Computed values

rhombohedral perovskite lanthanum aluminate, Hf-H pair (Hf(Al)–H(i)), in its lowest form at each charge by HSE06 (remark: rough, as the host's stress is far from linear; not checked against measurements) => ∂(ε(+1/0) − E_VBM)/∂P 3 meV/GPa, shift per unit pressure of the (+1/0) trap depth measured from the conduction band edge, E_C − E_T -13 meV/GPa